Simulation summary

| Crystal | Symmetry | Method | Average DOS within approximately ±0.4 eV of the Fermi level [states/eV per atom] | Spin polarization ratio near the Fermi energy [%] | Highest spin moment of any atom [μB] |
|---|---|---|---|---|---|
| Pt3Ni5 | R3m | GGA-PBEsol | 1.480 | -54.92 | 0.798 |